Computed values

- CaBi2HfO6 (space group R3): r²SCAN rms displacement at 298 K (Ca, c) 0.086 Å, rms displacement at 298 K (Ca, perpendicular to c) 0.087 Å, rms displacement at 298 K (Bi, c) 0.085 Å, rms displacement at 298 K (Bi, perpendicular to c) 0.094 Å, rms displacement at 298 K (Hf, c) 0.078 Å, rms displacement at 298 K (Hf, perpendicular to c) 0.073 Å
- Al3Mg2S8V (space group R-3m): r2SCAN + spin-orbit coupling orbital moments (spins along [−0.06 −0.11 1], V) -0.034 μB
- B3LaMgO7 (space group Cmme), n-type conduction: HSE06 + spin-orbit coupling Seebeck coefficient at 900 K (doping 1e+18 per cm³) -779 μV/K, Seebeck coefficient at 900 K (doping 1e+19 per cm³) -581 μV/K, Seebeck coefficient at 900 K (doping 1e+20 per cm³) -382 μV/K, Seebeck coefficient at 900 K (doping 1e+21 per cm³) -186 μV/K
- Au2Pd7Ta3 (space group I4/mmm), 197Au Mössbauer parameters: r²SCAN quadrupole splitting (Au) -0.55 mm/s, field gradient Vzz (Au) -5.20 ×10²¹ V/m², field gradient's asymmetry (Au) 0.00
- GeSe3Si (space group C2/m), n-type conduction: HSE06 + spin-orbit coupling highest power factor over relaxation time (300 K) 7.9 ×10¹⁰ W/(m K² s), highest power factor over relaxation time (600 K) 26 ×10¹⁰ W/(m K² s), highest power factor over relaxation time (900 K) 46 ×10¹⁰ W/(m K² s)
- La2O6TiZn (space group P2_1/c), holmium substitutional on lanthanum, at the chemical potential limit most favorable to the defect: r2SCAN with HSE06 band edges formation energy with Fermi level in mid gap 0.46 eV
- K2HgCdBr6 (space group R3): r2SCAN+rVV10 field gradient Vzz (Hg) 3.43 ×10²¹ V/m², field gradient's asymmetry (Hg) 0.00, quadrupole coupling size (Hg) 32.1 MHz, highest NQR line (Hg) 16.0 MHz
- Al7Au3Ca (space group R-3c), 197Au Mössbauer parameters: r²SCAN quadrupole splitting (Au) -1.22 mm/s, field gradient Vzz (Au) -11.1 ×10²¹ V/m², field gradient's asymmetry (Au) 0.50
- Au2BiNa4Sb (space group Amm2), 197Au Mössbauer parameters: r2SCAN+rVV10 quadrupole splitting (Au) -4.23 mm/s, field gradient Vzz (Au) -37.6 ×10²¹ V/m², field gradient's asymmetry (Au) 0.61
- B3O6Sb (space group C2), at 600 kelvin: r²SCAN four phonon percent of heat carrying phonons scattering 11, tunnelling percent of conductivity 13
- gamma-In2Se3: HSE06 + spin-orbit coupling undoped Seebeck coefficient (a, 900 K) -940 μV/K, undoped Seebeck coefficient (c, 900 K) -965 μV/K
- Co4Ni4Pt5 (space group I4/m): r2SCAN + spin-orbit coupling orbital moments (spins along c, Co) 0.068 μB, orbital moments (spins along c, Ni) 0.043 μB, orbital moments (spins along a, Ni) 0.032 μB
- Ba3O12SrW2Zn2 (space group R3m), interstitial hydrogen, at the chemical potential limit most favorable to the defect: r2SCAN with HSE06 band edges (remark: further charges may be stable) formation energy with Fermi level in mid gap 0.49 eV
- AuS6Y3 (space group P-1): r²SCAN rms displacement along one axis at 0 K (Y) 0.042 Å, rms displacement along one axis at 0 K (Au) 0.032 Å, rms displacement along one axis at 0 K (S) 0.052 Å
- a-Y40O60, tantalum substitutional on yttrium, site average: HSE (remark: this method failed its lab check; a learned potential made the glass) transition level below conduction band (0/-1) 0.50 eV
- AuBa6Cu (space group P-31c): r²SCAN quadrupole coupling size (Cu) 3.43 MHz, highest NQR line (Cu) 1.71 MHz, field gradient Vzz (Au) 2.28 ×10²¹ V/m², field gradient's asymmetry (Au) 0.00, quadrupole coupling size (Au) 30.1 MHz, highest NQR line (Au) 15.1 MHz
- Ag2B2S3Se (space group C2): r²SCAN hole polaron mass 1.2 m_e
- MgMnO6Sb (space group P-31c): r2SCAN+U shear modulus 34.0 GPa, Young's modulus 94.2 GPa, universal anisotropy index 12
- 6H-SZn, n-type conduction: HSE06 + spin-orbit coupling Seebeck coefficient at 600 K (doping 1e+19 per cm³) -192 μV/K
- MgPtRh2 (space group Imma): r²SCAN field gradient Vzz (Pt) 10.1 ×10²¹ V/m², field gradient's asymmetry (Pt) 0.08
- BClN2Sr2 (space group Pnma), hole-type charge carriers: HSE06 + spin-orbit coupling highest power factor over relaxation time (600 K) 19 ×10¹⁰ W/(m K² s), highest power factor over relaxation time (900 K) 20 ×10¹⁰ W/(m K² s)
- BaPtSr (space group C2/m): r2SCAN+rVV10 field gradient Vzz (Pt) -1.05 ×10²¹ V/m², field gradient's asymmetry (Pt) 0.04
- BaF2O5TeW (space group P2_1/c), tungsten antisite on the tellurium site, at the chemical potential limit most favorable to the defect: r2SCAN with HSE06 band edges formation energy with Fermi level at valence band top (charge +2) -3.31 eV, formation energy with Fermi level at valence band top (charge +1) -0.09 eV, formation energy with Fermi level at valence band top (charge 0) 3.25 eV, formation energy with Fermi level at valence band top (charge -1) 7.04 eV
- CoIrLa6Rh2 (space group R3): r²SCAN field gradient Vzz (Ir) -13.3 ×10²¹ V/m², field gradient's asymmetry (Ir) 0.00